Simulation summary

amorphous In-Ga-Zn oxide (In:Ga:Zn = 1:4:1), Zn atom (neighbours O at 1.90, 1.95, 1.97 and 2.16 Å; nearest metal Ga at 2.71 Å; 4.21 Å from the defect) at an O vacancy holding one H (charge 0; as H on metal; the missing O was bonded to 3 Ga and 1 Zn; nearest metals Ga at 1.7 Å, Ga at 1.9 Å, Ga at 2.5 Å, Zn at 2.7 Å and Ga at 3.6 Å) by HSE06 on r²SCAN geometries (remark: a learned potential made the glass; it may ionize in a larger cell; this form is never the stable one in HSE06) -> s-orbital spin population in the atom's PAW sphere 0.003 electrons, l = 1 projected spin population in the atom's PAW augmentation sphere 0.007 electrons, d-projected spin population within the atomic PAW sphere 0.010 electrons
diamond cubic Si (Fd-3m, no. 227), (In_Si–Ni_i) defect complex, spin-polarized, total moment 0 μB at charge state +1 and 1 μB at charge state 0 by HISS -> mass-weighted displacement ΔQ between charge states +1 and 0 1.61 amu^½ Å, largest single-atom relaxation between charge states +1 and 0 0.10 Å
surface reaction SiH4(ads) + Cl(ads) → SiH3(ads) + HCl(ads) on Rh(211) bearing 5.6 preadsorbed Cl per nm², cell cross-section 1.07 nm^2 by RPBE//rev-vdW-DF2 (remark: not checked against measurements; an adsorbed state may be short-lived; only a state on top of the layer, and a chemisorbed one may have been missed; it may split as it lands) -> ΔEr (each adsorbed species calculated separately) -1.12 eV
GaF3(01-12) slab at its fivefold-coordinated site, reaction Ga* + 3 F* + Hdmae(g) → Ga vacancy + GaF2(dmae)(g) + HF(g) (dmae = 2-dimethylaminoethoxide) at a top Ga atom (originally bonded to 5 F), 2.01 nm^2 surface supercell by rev-vdW-DF2//r²SCAN+rVV10 (remark: r2SCAN+rVV10 missed its lab check on which materials etch) -> overall energy of reaction per atom etched 2.78 eV
amorphous La2O3, reaction La-O + HBr → La-Br + H-O of one molecule with one La-O bond, at one 2.46 Å bond picked as typical, with the attacked La bonded to 7 O, and the leaving O to 4 La at angles of 104°, 106° and 135° to the bond by PBE0-D3(BJ) on r²SCAN+rVV10 geometries (remark: a learned potential made the glass; the molecule falls apart with no barrier; the attacked bond doesn't fully break) -> calculated Eg (supercell, Γ, product state) 5.74 eV
N(CH3)2-precovered (3.9 nm⁻²), Si-terminated NbSi2(10-12) with adsorbed SiH2Cl2, cell cross-section 1.53 nm^2 by rev-vdW-DF2 (remark: this method missed its lab check on clean surfaces; an adsorbed state may be short-lived; it may split as it lands; it binds differently on the clean surface) -> shift in adsorption energy vs. the clean surface (positive if weaker) 0.58 eV
H/Ge(100)-(2×1) with H-Ge-Ge-H dimers, etch step (*Ge)2(*GeH)GeH + NF2(g) → (*Ge)2(*GeH)Ge• + NHF2(g) (NF2• taking H), supercell cross-section 1.28 nm² by r²SCAN+rVV10 (remark: its k-points omit Γ, so the gap may be too wide) -> E_HOMO (slab, before reaction, vs. vacuum) -4.92 eV, vacuum-referenced lowest unoccupied eigenvalue of the slab prior to the step -3.54 eV, top of the slab's occupied states relative to vacuum at the end of the step, with any evolved gas removed -4.94 eV
bare β-Ga2O3(010), F atom (bonded to Ga of the surface) of reacted hexafluorobutadiene (split into F (on Ga) and C4F5 (on Ga and O)), coverage 0.73 per nm² by r²SCAN ΔSCF on r²SCAN+rVV10 geometries (remark: its lab check passed, but had no case like this; the surface is metastable, as it has a lower form; other products may be lower) -> EB(F 1s) (adsorbate-free surface E_vac = 0, calibrated to one experimental line) 689.88 eV
vacancy-compensated Nd-doped Pca2₁ HfO2, Nd on 6.25% of cation sites and vacancies on 1.56% of O sites, film orientation (111), biaxial strain +2%, one Hf30Nd2O63 SQS, switching path: uniform, polar ↔ spacer layer swap by r²SCAN+rVV10 (remark: this method missed its lab check; another path to the same state is lower; real films switch at far lower fields) -> forward-switching intrinsic Ec, from the steepest gradient of the energy–polarization path 11.8 MV/cm, Ec (intrinsic, max. path slope, backward) 12.0 MV/cm
bond-breaking step that turns adsorbed SiHCl into adsorbed SiH plus chlorine adatom on Co/Si-terminated CoSi2(110) by harmonic transition-state theory on RPBE//rev-vdW-DF2 -> decadic logarithm of the forward rate coefficient in s⁻¹ at 200 °C 9.4, decadic logarithm of the forward rate coefficient in s⁻¹ at 300 °C 10.0, decadic logarithm of the forward rate coefficient in s⁻¹ at 400 °C 10.4, log10 of the reverse reaction rate per site in s⁻¹ at unit coverages and 300 °C 7.5
unmodified iridium (111), ordered monolayer of the phosphonic acid C12H27O3P (R-PO(OH)2 → RPO3* + H2, R = dodecyl), Γ = 3.93 molecules nm⁻², 1/cell by rev-vdW-DF2 (remark: this kind of calculation missed its lab check) -> d_SAM (top uncoated-surface atom to top adsorbate atom, excl. H) 13.7 Å
2H-MoTe2 (P63/mmc), interstitial Ag by DD-RSH-CAM (remark: a lower state may be missing; a less sure level; may be too deep; less sure for a partly filled d or f shell; this method missed its lab check) -> (+/0) donor level above the valence band 0.99 eV, (+/0) donor level below the conduction band 0.15 eV
ordered Hf0.5Zr0.5O2 (Pc, no. 7), S_O center, polar orthorhombic phase, Hf and Zr in alternate (001) planes, charge +3, spin 1/2, on the O site with 2 Hf and 1 Zr at a mean 2.11 Å, about C1 symmetry, nucleus: O with 1 S at 1.64 Å, 2 Hf at 2.22 to 2.31 Å and 1 Zr at 2.53 Å, 1.64 Å from the atom with the most spin by DD-PBE0 on HSE06 geometries (remark: this charge is never the stable one) -> isotropic ¹⁷O hyperfine constant A_iso -7.97 MHz, ¹⁷O dipolar hyperfine coupling T (A∥ = a_iso + 2T) -9.87 MHz, eQV_zz/h at the ¹⁷O nucleus -9.77 MHz, net spin within the atom's Voronoi cell 0.049 electrons
silanol-terminated SiO2(101) in the α-cristobalite structure, αOH = 4.9 OH/nm² (single silanols only), reaction Cr(CO)6 → Cr(CO)5* + CO (neutral ligand's displacement), periodic surface cell, 1.63 nm² by transition-state theory on r²SCAN+rVV10 (remark: not checked against measurements) -> log10 of the rate in s⁻¹ per unoccupied site for gas-phase reactant at 1 Torr crossing the barrier at 100 °C -13.7, log10 of the rate in s⁻¹ per unoccupied site for gas-phase reactant at 1 Torr crossing the barrier at 200 °C -10.3, log10 of the rate in s⁻¹ per unoccupied site for gas-phase reactant at 1 Torr crossing the barrier at 300 °C -8.1, log10 of the rate in s⁻¹ per unoccupied site for gas-phase reactant at 1 Torr crossing the barrier at 400 °C -6.5, log10 of the rate coefficient in s⁻¹ for crossing the barrier out of the adsorbed state at 100 °C -8.5, log10 of the rate coefficient in s⁻¹ for crossing the barrier out of the adsorbed state at 200 °C -3.7
amorphous In-Ga-Zn-O (In:Ga:Zn = 3:1:1), O atom (bonded to 2 In and 1 Ga; 2.66 Å from the defect) at interstitial H (charge -1; as H on metal; nearest metals In at 1.7 Å, Ga at 2.4 Å, Ga at 2.9 Å, In at 2.9 Å and In at 3.2 Å) by HSE06 on r²SCAN geometries (remark: such values missed their lab check; a learned potential made the glass; usually not the lowest form at this charge) -> ¹⁷O NMR quadrupolar coupling parameter C_Q 5.80 MHz
GaAs (space group F-43m) doped with 6.9×10²⁰ cm⁻³ Y occupying 3.12% of the Ga sublattice, periodically repeated neutral dopants, lattice constants fixed at the undoped r2SCAN values, no SOC by LAK on r²SCAN geometries (remark: not checked against measurements) -> energy of the L-point electron valley measured from the conduction-band edge, without doping 0.269 eV, doping-induced shift of the L valley relative to the conduction band edge 0.011 eV
β-ZrF4 (-111) surface, top Zr atom (originally bonded to 6 F) carrying 3 Me2amd (the surface has 3 F fewer; Me2amd = N,N'-dimethylacetamidinate), 1.80 nm^2 surface supercell by r²SCAN+rVV10 -> net Bader charge on the Zr atom 2.66 e, total ligand charge from Bader analysis -1.49 e, distance the Zr atom is displaced outwards 1.42 Å, minimum bond length of the Zr atom to the surface 2.15 Å, residual coordination number of the Zr atom to the surface 3
NiF2* → NiF* + F* on the Ni/Si-terminated NiSi(010) surface (lattice parameters b < a < c) by rev-vdW-DF2 (remark: this method puts whole depositions too far uphill) -> ΔEr (each adsorbed species calculated separately) -1.56 eV
amorphous-phase In2O3, O atom (bonded to 3 In; 3.07 Å from the defect) at an O vacancy (charge +2; the missing O was bonded to 3 In; nearest metals In at 2.3 Å, In at 2.4 Å, In at 3.3 Å, In at 3.4 Å and In at 4.0 Å) by LAK on r²SCAN geometries (remark: such values missed their lab check; a learned potential made the glass; includes a lasting rearrangement of the glass) -> ¹⁷O NMR quadrupolar coupling parameter C_Q 3.76 MHz
added Zn atom in a-W36Si14N50, geometry-optimized from the largest cavities, site average by PBEsol on r²SCAN geometries (remark: the same calculation in r2SCAN missed its lab check; a learned potential made the glass; some hops end in hardly any well; single hops understate the barrier to diffusion) -> minimum migration energy for one hop 1.14 eV, solution energy at the saddle point of the lowest-barrier hop, relative to bulk Zn 1.36 eV
the gas-phase oxygen transfer Ir(acac)(cod) + N2O → IrO(acac)(cod) + N2, acac: acetylacetonate, cod: 1,5-cyclooctadiene by ωB97X-D3(BJ) -> triplet-path activation entropy from the free reactants (298 K, 1 bar) -135.2 J/(mol K), zero-point correction to the triplet barrier height measured from the separated reactants -6.8 kJ mol⁻¹
rearranged form of amorphous Si3N4 with NH2 and NH, then modified (added HF: 1.7 per nm²), recoil ejection of Si(NH2)2 from the surface, kick along the outward normal to the group Si(NH2)2 as a whole, which has 2 Si-N bonds to the surface and whose Si lies 1.98 Å below the highest atom, 1.16 nm² cell at 0 K, one trajectory after a recoil of 13.83 eV by r²SCAN molecular dynamics (remark: a learned potential made the glass) -> perpendicular kinetic energy E⊥ of Si(NH2)2 at 8.11 fs 11.46 eV, perpendicular kinetic energy E⊥ of Si(NH2)2 at 16.86 fs 7.71 eV, perpendicular kinetic energy E⊥ of Si(NH2)2 at 28.86 fs 3.84 eV, perpendicular kinetic energy E⊥ of Si(NH2)2 at 48.36 fs 1.19 eV, perpendicular kinetic energy E⊥ of Si(NH2)2 at 78.3 fs 0.67 eV, perpendicular kinetic energy E⊥ of Si(NH2)2 at 114.73 fs 0.57 eV
P at the Σ5 (210)[001] symmetric tilt boundary in body-centred cubic W, sitting substitutionally on W positions, solute excess counted as 1.11 solute atoms per nm² by r2SCAN meta-GGA -> nearest-neighbour P–W spacing (minimum) 2.44 Å, Bader charge on the phosphorus solute -1.31 e, segregation-induced normal expansion of the grain boundary, relative to the undecorated boundary -0.03 Å
gaseous ZnEt(tBu), name: (tert-butyl)(ethyl)zinc by G0W0@ωB97X-D3(BJ)//ωB97X-D3(BJ) (remark: not checked against measurements) -> ionisation energy of occupied level 2, counted from the highest, degenerate levels grouped 10.3 eV, ionisation energy of occupied level 3, counted from the highest, degenerate levels grouped 11.5 eV, ionisation energy of occupied level 4, counted from the highest, degenerate levels grouped 12.2 eV, ionisation energy of occupied level 5, counted from the highest, degenerate levels grouped 12.6 eV, ionisation energy of occupied level 6, counted from the highest, degenerate levels grouped 13.0 eV, ionisation energy of occupied level 7, counted from the highest, degenerate levels grouped 13.4 eV
wurtzite CdS (P63mc), Mn on Cd's site by r²SCAN+rVV10 with HSE06 band edges (remark: not converged with the cell's size; less sure for a partly filled d or f shell; this method missed its lab check) -> (+/0) donor level above the valence band 0.27 eV, (+/0) donor level below the conduction band 1.96 eV
α-TeO2, Ca_Te center by r2SCAN meta-GGA -> Bader charge of the Ca atom in charge state 0 1.67 e, Bader charge of the Ca atom in charge state -2 1.64 e
W/o-HfO2/W stack in short circuit ((001)-oriented Pca2_1 film, (110)-oriented metal), 8 cation planes thick, bcc W strained to fit the film, abrupt single-domain model, polarization counted from cubic fluorite, with 1/2 H added for each outermost cation at its top interface, at the bottom electrode by RPBE on r²SCAN+rVV10 geometries (remark: the same calculation in r2SCAN+rVV10 missed its lab check; includes any change in the interface's bonding) -> Φn(P away from electrode) − Φn(P toward electrode) -0.45 eV
monoclinic ZrO2(-111) hydroxylated to 4.5 bridged OH groups/nm², surface Zr atom (bonded to 6 O, and to N of the adsorbate; 1.2 Å below the adsorbate-free surface's top heavy atom) beside the adsorbed product of the step O-Zr(C5H5)(NMe2)2* → O-Zr(C5H5)(NMeCH2)* + HNMe2 (earlier: ZrCp(NMe2)3 binds at O-H and loses NMe2 as HNMe2), at a coverage of 0.75/nm² by HSE06 ΔSCF on r²SCAN+rVV10 geometries (remark: its lab check passed, but had no case like this; its calibration, in a metal, may not carry over; the product may have lower forms; less sure, as electrons probably drifted into a level that the hole pulls down; less sure for a transition metal in a compound) -> EB(Zr 3d5/2) (adsorbate-free surface E_vac = 0, calibrated to one experimental line) 186.19 eV
near-interfacial H_i defect in the a-HfO2/single-layer WS2 heterostructure, interface 2, 0.4 Å deep in monolayer WS2, binds 1 O when in charge state +1 and 1 Hf when in charge state -1 by HISS (remark: one site in one model; the same calculation in HSE06 missed its lab check) -> effective Hubbard correlation energy U of the defect at charge 0 -3.16 eV
clean (10-10) surface of GaN, Ru atom (bonded to 9 C, and to Ga of the surface) of intact adsorbed RuCp2, at a coverage of 1.01/nm² by HSE06 ΔSCF on r²SCAN+rVV10 geometries (remark: not checked against measurements; partly dissociated, with a bond stretched by over 18%; less sure for a transition metal in a compound) -> core-level Ru 3d5/2 binding-energy shift (relative to Ru bonded to 10 C in gaseous RuCp2) -0.45 eV
Sb2Te3, Sb recoil, tetradymite structure, primary knock-on atom coordinated by 6 Te, 140-atom simulation cell at 0 K with the r2SCAN+rVV10 lattice, Miller-Bravais recoil direction [-1 0.39 0.61 0.14], 19° from the nearest bond direction, straight-line path passing 1.0 Å from the Te atom 2.8 Å ahead, single 20.6 eV recoil event by RPBE on r²SCAN geometries (remark: not checked against measurements) -> excess potential energy ΔE_pot over the pristine lattice at the trajectory's highest-energy snapshot 14.36 eV
anti-aligned CdCl2-on-HfSe2 bilayer in the AbC AcB registry, site order bottom to top, uppercase = anion, coherently strained layers by optB86b-vdW (remark: not checked against measurements) -> ΔV (top vacuum − bottom vacuum) 59.8 mV, rigid-layer shear mode frequency 14.8 cm⁻¹, rigid-layer breathing mode frequency 29.6 cm⁻¹